1. MnFe5Se6 (P-3m1): DFT-PBE density of states within about 0.4 eV of the Fermi level 1.024 states/eV per atom, spin polarisation near the Fermi level -1.63 %, largest spin moment on one atom 2.737 μB
2. YCI, neutral v_I in a sheet, cell size N_atoms = 24: DFT (LDA) density of states within about 0.4 eV of the Fermi level 0.283 states/eV per atom
3. Mg3ZnO4 (P-6m2), neutral Zn-on-Mg antisite (site 1 of 2), 32-atom cell: DFT-PBE theoretical widest gap near the Fermi level 1.857 eV, theoretical gap between filled and empty levels 1.857 eV
4. InGaO3 (R32), W_In, 1 out of 8: DFT-PBEsol lattice constant a 5.294 Å, lattice constant c 13.90 Å, mean distance from the doped site to its 6 nearest neighbours 2.065 Å, change in volume per atom 0.325 %